Calculated properties

Formula, System, Functional, Remark, Smallest bonded O–Al distance [angstrom], Maximum bond distance r_max(O–Al) [angstrom], Oxygen–carbon bond distance to the adsorbate [angstrom]
"hydroxylated α-Al2O3(1-102) (4.1 terminal OH/nm², 4.1 bridging OH/nm²)", "surface O atom (bonded to 2 Al, and to C of the adsorbate; 1.3 Å below the adsorbate-free surface's top heavy atom) beside intact adsorbed acetic acid, coverage = 0.82/nm2", r2SCAN+rVV10, a bond of the surface opens, 1.83, 2.01, 1.42